{"formula": "K2OsTaO6", "sg": "P4/mmm", "case": "transition: Néel", "xc": "r2SCAN linear response, Monte Carlo", "Néel temperature by linear response [K]": 651}
{"formula": "HBO", "sg": "R-3c", "xc": "PBE", "formation energy [eV/atom]": -1.27, "experiment": "B3O3H3 (boroxin): formation enthalpy = -1262 kJ/mol (298 K)"}
{"formula": "NiAs-type nickel bismuthide", "case": "double counting: fixed, kelvin: 600", "xc": "PBEsol+DMFT at 600 K with a fixed double counting, paramagnetic", "paramagnet's gap by DMFT [eV]": 0.0, "mass enhancement by DMFT": 1.3, "electronic heat capacity coefficient γ by DMFT, per formula unit [mJ/(mol K²)]": 3.5, "paramagnet's largest lasting local moment along one axis by DMFT [μB]": 0.1, "largest instantaneous local moment along one axis by DMFT [μB]": 0.95, "experiment": "NiBi (B8_1, P63/mmc): band gap = 0 eV (a metal, no gap)"}
{"formula": "BeMnTiO4", "sg": "Imma", "xc": "r2SCAN+U", "largest atomic moment [μB]": 4.10, "magnetisation [T]": 0.00, "lead of parallel spins over the best other order [meV per magnetic atom]": -70}
{"formula": "caesium uranate", "sg": "I4/mmm", "xc": "r2SCAN+U", "volume [Å³/atom]": 20.8}
{"formula": "double perovskite NaLa2TaO6", "xc": "r2SCAN", "bulk modulus [GPa]": 109}
{"formula": "zinc monoxide", "xc": "r2SCAN", "density [g/cm³]": 5.70, "energy above competing phases [meV/atom]": -968, "experiment": "density = 5.675 g/cm³ (zincite, 298 K, theoretical, from X-ray diffraction)"}
{"formula": "YbAcBe2Si2", "sg": "P6_3/mmc", "xc": "r2SCAN", "volume [Å³/atom]": 19.9}
{"formula": "Na2PdH3", "sg": "Immm", "xc": "r2SCANh", "volume [Å³/atom]": 12.2}
{"formula": "nickel(III) chloride", "sg": "R-3c", "xc": "PBE", "largest atomic moment [μB]": 0.71, "magnetisation [T]": 0.14, "size of the spin polarisation at Fermi level [%]": 69, "lead of parallel spins over the best other order [meV per magnetic atom]": 0.3}
{"formula": "Ti4MoAl3", "sg": "Im-3m", "xc": "PBE", "theoretical band gap [eV]": 0.00}
{"formula": "LaPd2O6", "sg": "P-31m", "xc": "r2SCAN", "largest atomic moment [μB]": 0.15, "magnetisation [T]": 0.10, "size of the spin polarisation at Fermi level [%]": 86, "lead of parallel spins over the best other order [meV per magnetic atom]": 12}
{"formula": "europous carbonate", "sg": "Pmmn", "xc": "r2SCAN", "formation energy [eV/atom]": -2.31}
{"formula": "Na3BrCl2", "sg": "P-3m1", "xc": "HSE06", "formation energy [eV/atom]": -1.86}
{"formula": "Cu2Be3S4", "sg": "C2", "xc": "r2SCAN", "magnetic moment [μB/atom]": 0.00}
{"formula": "AuClF", "sg": "Ibam", "xc": "r2SCAN+rVV10", "formation energy [eV/atom]": -0.68}
{"formula": "Ni3IrO6", "sg": "R-3", "xc": "r2SCAN+U", "formation energy [eV/atom]": -1.01}
{"formula": "YPt2Al", "sg": "R-3m", "xc": "r2SCAN", "formation energy [eV/atom]": -1.20}
{"formula": "cadmium hafnate", "sg": "Pnc2", "xc": "PBE", "density [g/cm³]": 8.59, "energy above competing phases [meV/atom]": 76, "cohesive energy [eV/atom]": 5.71}
{"formula": "NbCoB", "sg": "P4/nmm", "xc": "r2SCAN", "bulk modulus [GPa]": 265}
{"formula": "TiNb2GaC2", "sg": "P6_3/mmc", "xc": "r2SCAN", "theoretical band gap [eV]": 0.00}
{"formula": "NdPd2Pt", "sg": "P4/mmm", "xc": "r2SCAN", "density [g/cm³]": 12.65, "energy above competing phases [meV/atom]": 15, "states at Fermi level [per eV per atom]": 0.41}
{"formula": "Fe4Br3F5", "sg": "P1", "xc": "r2SCAN+rVV10", "largest atomic moment [μB]": 3.42, "magnetisation [T]": 0.00, "lead of parallel spins over the best other order [meV per magnetic atom]": -4}
{"formula": "VMo2N3", "sg": "P6_3mc", "xc": "r2SCAN", "bulk modulus [GPa]": 365}
{"formula": "C3N", "sg": "C2/m", "xc": "r2SCAN+rVV10", "volume [Å³/atom]": 8.2}
{"formula": "CuRh2O6", "sg": "Pnnm", "case": "treated as non-magnetic", "xc": "r2SCAN", "volume [Å³/atom]": 10.0}
{"formula": "NaV2HSe2", "sg": "P4/mmm", "xc": "r2SCAN+rVV10", "formation energy [eV/atom]": -0.90}
{"formula": "Fe2CoRh", "sg": "Fm-3m", "xc": "r2SCAN", "formation energy [eV/atom]": -0.19}
{"formula": "phosphoryl trifluoride", "sg": "P2_1/c", "xc": "r2SCAN+D4", "volume [Å³/atom]": 13.9}
{"formula": "TbHf3Ni4", "sg": "Pmm2", "xc": "r2SCAN", "shear modulus [GPa]": 27, "Young's modulus [GPa]": 76}
{"formula": "Pb(OH)4", "sg": "P2_1", "case": "treated as non-magnetic", "xc": "r2SCAN+rVV10", "formation energy [eV/atom]": -1.01}
{"formula": "RbAg2As", "sg": "I41/amd", "xc": "r2SCAN+rVV10", "density [g/cm³]": 4.85, "energy above competing phases [meV/atom]": 182, "cohesive energy [eV/atom]": 2.68}